Calculated properties

r2SCAN shifted to the HSE06 gap predicts that Na<sub>2</sub>O<sub>7</sub>Pu<sub>2</sub>Rb in Cmcm, no. 63 has a calculated onset–gap separation (E<sub>onset</sub> − E<sub>gap</sub>) of 0.15 eV, a lowest photon energy with direct absorption coefficient α<sub>dir</sub> ≥ 10 μm⁻¹ of 2.55 eV, a direct absorption coefficient at 589 nm of 0.00 per μm and a theoretical maximum power conversion efficiency of a 0.5 μm thick solar cell from direct absorption of 14.5 %.